Computed values

gaseous Mo(NtBu)2(OH)2⁻ (doublet, anion of: bis(tert-butylimido)dihydroxomolybdenum) was studied in ωB97X-D3(BJ), where its Hirshfeld spin population on each tert-butylimido ligand equals 0.01, its minimum Hirshfeld spin population on an OH ligand equals 0.05 and its highest Hirshfeld spin population ρ_spin on a single OH ligand equals 0.06.